ScIn3GaN5 [R3m], -1.5% biaxial strain in the (0001) plane | DFT-r2SCAN | energy relative to the unstrained structure: 6.134 meV/atom | average in-plane stress (tensile positive): -4.599 GPa
stannite CZGSe, -1% (001) biaxial strain | DFT-r2SCAN | energy relative to the unstrained structure: 1.135 meV/atom | average in-plane stress (tensile positive): -0.844 GPa
TiSi2C3 [P63mc], +3% uniaxial strain along [0001], other dimensions held | SOGGA11 | energy relative to the unstrained structure: 12.60 meV/atom | tension-positive uniaxial stress: 11.93 GPa
CdHg$_2$Te$_4$Zn [P-4m2], +1% (110) biaxial strain | r²SCAN+rVV10+SOC | energy relative to the unstrained structure: 0.886 meV/atom | average in-plane stress (tensile positive): 0.427 GPa
ordered InSb$_{0.75}$P$_{0.25}$ [Cm], -1% uniaxial deformation along [001] | SevenNet-l3i5 (machine-learned potential) | energy relative to the unstrained structure: 0.486 meV/atom | tension-positive uniaxial stress: -0.447 GPa
ordered Mg$_{0.5}$Zn$_{0.5}$Se [P-4m2], +1.5% (001) biaxial strain | DFT-r2SCAN | energy relative to the unstrained structure: 2.153 meV/atom | average in-plane stress (tensile positive): 0.942 GPa
monoclinic As2Se3 [P21/c], -1% uniaxial strain along [001] | DFT (LDA) (remark: doubtful: it relaxed to a cell whose proportions differ from the given one's by over 8%) | energy relative to the unstrained structure: 0.680 meV/atom | tension-positive uniaxial stress: -0.920 GPa
In2S3 [R-3c], +3% shear strain between [0001] and [1-100] | DFT (LDA) | energy relative to the unstrained structure: 1.253 meV/atom | shear component of the stress tensor: 0.622 GPa
chalcopyrite zinc tin phosphide [I-42d], +1.6% (100) biaxial strain | DFT-PBEsol | energy relative to the unstrained structure: 3.736 meV/atom | average in-plane stress (tensile positive): 1.650 GPa
AsGa$_3$InSb$_3$ [R3m], -1.5% (0001) biaxial strain | PET-OMat-S (machine-learned potential) | energy relative to the unstrained structure: 4.011 meV/atom | average in-plane stress (tensile positive): -1.456 GPa
B2NP [I-42d], +2% uniaxial strain along [100], other dimensions held | r²SCAN-L | energy relative to the unstrained structure: 4.955 meV/atom | tension-positive uniaxial stress: 9.592 GPa
CdMgS$_3$Zn [R3m], +2% [11-20] uniaxial strain, lateral dimensions fixed | DFT-r2SCAN | energy relative to the unstrained structure: 2.572 meV/atom | tension-positive uniaxial stress: 1.802 GPa
Ge$_2$Si [P3m1], -0.75% (0001) biaxial strain | GFN1-xTB (tight binding) | energy relative to the unstrained structure: 1.281 meV/atom | average in-plane stress (tensile positive): -1.174 GPa
BiIn$_4$Sb$_3$ [P-43m], +3% (001) biaxial strain | DFT-r2SCAN | energy relative to the unstrained structure: 10.38 meV/atom | average in-plane stress (tensile positive): 1.541 GPa
wurtzite ZnTe [P63mc], +1.8% shear strain between [1-100] and [11-20] | DFT-r2SCAN | energy relative to the unstrained structure: 0.707 meV/atom | shear component of the stress tensor: 0.442 GPa
rhombohedral lanthanum aluminum oxide, +2.25% shear, axes [1-100] and [11-20] | PBEsol+D3(BJ) | energy relative to the unstrained structure: 1.511 meV/atom | shear component of the stress tensor: 2.446 GPa